{"formula": "Ta2Si on GaN(10-10)", "xc": "r²SCAN with HSE06 band edges", "remark": "this method failed its lab check", "electron barrier [eV]": 0.73, "hole barrier [eV]": 2.42}
{"formula": "tetragonal TaP(103)/monoclinic Al2O3(100) contact", "xc": "r²SCAN+rVV10 with HSE06 band edges", "remark": "this method failed a lab check: a barrier's change between two metals on one substrate", "electron barrier [eV]": 3.43, "hole barrier [eV]": 3.21}
{"formula": "ZrBi on a ZnO(0001) substrate", "xc": "DFT-r2SCAN", "interface energy [J/m²]": -2.69}
{"formula": "rhombohedral KLaTe2(10-14)/zinc-blende AgI(110) heterointerface", "xc": "r²SCAN+rVV10 with HSE06 band edges", "valence offset (film less substrate) [eV]": 0.33, "conduction offset (film less substrate) [eV]": 0.02}
{"formula": "cubic ZnGa2O4(100)/cubic RuAl(100)", "xc": "r²SCAN+rVV10", "remark": "this method missed its lab check", "static permittivity of the film along the normal": 10.5}
{"formula": "Fddd Ag2SO4(111) on Fm-3m MgO(100)", "xc": "r²SCAN+rVV10 with HSE06 band edges", "valence offset (film less substrate) [eV]": -0.08, "conduction offset (film less substrate) [eV]": -3.61}
{"formula": "orthorhombic WTe2(001)/orthorhombic YF3(010) contact", "xc": "r²SCAN+rVV10 with HSE06 band edges", "remark": "this method failed a lab check: a barrier's change between two metals on one substrate", "electron barrier [eV]": 4.25, "hole barrier [eV]": 6.07}
{"formula": "tetragonal InGaP2(001) [zincblende (100)]/rhombohedral Ba2NF(10-14) heterointerface", "xc": "r²SCAN+rVV10 with HSE06 band edges", "valence offset (film less substrate) [eV]": -0.43, "conduction offset (film less substrate) [eV]": -0.49}
{"formula": "P-3m1 Mg3Sb2(0001) on Pnma SnS(100)", "xc": "r²SCAN+rVV10 with HSE06 band edges", "valence offset (film less substrate) [eV]": 1.12, "conduction offset (film less substrate) [eV]": 0.40}
{"formula": "tetragonal TmOI(001)/cubic PbSe(100) heterointerface", "xc": "r²SCAN+rVV10 with HSE06 band edges", "remark": "4f levels left out", "valence offset (film less substrate) [eV]": -2.27}
{"formula": "tetragonal Sn(100)/orthorhombic Ag2SeO4(011)", "xc": "r²SCAN+rVV10", "shortest distance across [Å]": 2.34, "interface dipole [eV]": -1.05}
{"formula": "monolayer TiS3 on Ti(10-10)", "xc": "r²SCAN+rVV10 with HSE06 band edges", "remark": "the sheet didn't stay whole; this method failed a lab check: a barrier's change between two contacts, against spectra", "electron barrier [eV]": -0.065, "hole barrier [eV]": 1.18}
{"formula": "PtSn2 on a 6H-SiC(0001) substrate", "xc": "r²SCAN with HSE06 band edges", "remark": "this method failed its lab check", "electron barrier [eV]": 1.16, "hole barrier [eV]": 1.75}
{"formula": "1L-MgAl2S4/1L-MoxW1−xS2 (x = 0.5)", "xc": "r²SCAN+rVV10", "binding energy [meV/Å²]": 14.87, "spacing [Å]": 3.383, "interface dipole [eV]": -0.107}
{"formula": "amorphous Hf0.8B0.2O1.9 on GaN", "xc": "DFT-r2SCAN", "remark": "a learned potential made the glass", "insulator density [g/cm³]": 7.799, "insulator's optical permittivity": 3.772}
{"formula": "P63/mmc MoTe2(0001) on C2/c ZnSiO3(110)", "xc": "r²SCAN+rVV10 with HSE06 band edges", "valence offset (film less substrate) [eV]": 3.44, "conduction offset (film less substrate) [eV]": -0.90}